DFT results

| Compound | Symmetry | Functional | Result |
|---|---|---|---|
| Cu₂ReBr₆ | Pnn2, no. 34 | HSE06 hybrid DFT | calculated smallest direct gap 2.13 eV; calculated fundamental gap including spin–orbit effects 2.05 eV |
| PbMgO₃ | R3c, no. 161 | HSE06 hybrid DFT | calculated smallest direct gap 2.10 eV |